Calculated properties

## Ti₄N₅ (space group I4/m)
the RPA on formation and cohesion (on PBEsol's orbitals) results
remark: from hcp Ti
ΔE_f^RPA: -1.49 eV atom⁻¹

## PdAl (space group P2₁3)
the RPA on formation and cohesion (on PBEsol's orbitals) results
ΔE_f^RPA: -0.94 eV atom⁻¹
E_coh (RPA): 4.31 eV atom⁻¹
lab value: PdAl (phase not stated): formation enthalpy -39 kcal/mol (298 K)

## B2 ZrRu (space group Pm-3m)
the RPA on formation and cohesion (on PBE's orbitals) results
ΔE_f^RPA: -0.67 eV atom⁻¹
E_coh (RPA): 6.87 eV atom⁻¹
lab value: formation enthalpy -150 kJ/mol, or -0.79 eV/atom (calorimetry)

## LaPtGe (space group I4₁md)
the RPA on formation and cohesion (on PBEsol's orbitals) results
ΔE_f^RPA: -1.08 eV atom⁻¹

## α-quartz SiO2 (space group P3221)
the RPA on formation and cohesion (on PBEsol's orbitals) results
ΔE_f^RPA: -3.00 eV atom⁻¹
E_coh (RPA): 6.04 eV atom⁻¹
lab value: formation enthalpy -217 kcal/mol (α-quartz), cohesive energy 1851 kJ/mol (quartz, 0 K)

## Na₂AuAs (space group Cmcm)
the RPA on formation and cohesion (on PBEsol's orbitals) results
ΔE_f^RPA: -0.53 eV atom⁻¹
E_coh (RPA): 2.54 eV atom⁻¹

## OsPtAl₂ (space group P4/mmm)
the RPA on formation and cohesion (on PBEsol's orbitals) results
ΔE_f^RPA: -0.80 eV atom⁻¹

## chalcopyrite-type LiPN₂
the RPA on formation and cohesion (on PBE's orbitals) results
ΔE_f^RPA: -0.83 eV atom⁻¹
E_coh (RPA): 4.44 eV atom⁻¹